{"formula": "ReAl6", "sg": "Cmcm", "case": "stoichiometric compound", "xc": "RPBE + transition-state theory with r²SCAN vibrations", "remark": "the same calculation in r2SCAN missed its lab check on diffusion in compounds; a lower path may exist", "activation energy for net-transport (not tracer) diffusion of Re along the b axis at 300 °C [eV]": 3.98, "log₁₀ of the b-axis Re diffusivity for net mass transport (not the tracer diffusivity) in cm²/s at 100 °C": -52.4, "log₁₀ of the b-axis Re diffusivity for net mass transport (not the tracer diffusivity) in cm²/s at 300 °C": -33.6, "log₁₀ of the b-axis Re diffusivity for net mass transport (not the tracer diffusivity) in cm²/s at 400 °C": -28.4}